Ge3Si2 in R-3m by DFT (LDA) → theoretical smallest direct gap 0.827 eV
Bi4Se4IBr3 in Cm by r²SCAN+D3(BJ) → hole mass (harmonic mean over directions) 2.946 m_e, highest zone-centre vibration of the computed cell 181.4 cm⁻¹, energy of mixing from BiSeI and BiSeBr in the P21/m structure 1.407 meV/atom